First-principles data

Compound & Case & Theory & Remark & Segregation energy, E$_{seg}$ = E(segregated) − E(most stable site in bulk Rh) [eV] \\
\hline
interstitial C at an asymmetric Σ75 (3 -4 0)/(2 -11 10) GB in fcc Rh, 52.2° & site ranked 1 of 141 by stability with a machine-learned interatomic potential (1 = most stable), 0.92 solute atoms/nm² & RPBE & not checked against measurements & -0.66 \\